InGaZnO4 (amorphous, low density, 4.75 g/cm³), Zn atom (neighbours O at 1.90, 1.98, 1.99 and 2.16 Å; nearest metal Ga at 2.83 Å), defect-free, quenched sample 1 by r2SCAN ΔSCF (remark: not checked against measurements; a learned potential made the glass) -> Zn 2p XPS binding energy shift vs. the mean over Zn atoms in the defect-free film -0.17 eV